| Formula | Space group | System | Functional | Remark | Result |
|---|---|---|---|---|---|
| YMnGe | - | (001) film, roughly 14 angstroms thick, using the ordered phase's crystallographic axes, outermost yttrium atoms replaced by gallium | HISS | doubtful | E_vac − E_F 4.74 eV |
| Ba₂Ir₂BGe₂ | C2/m, No. 12 | (010)-oriented surface, 4.3 Å thick | PBEsol | doubtful | average DOS within approximately ±0.2 eV of the Fermi level 0.376 states/eV per atom |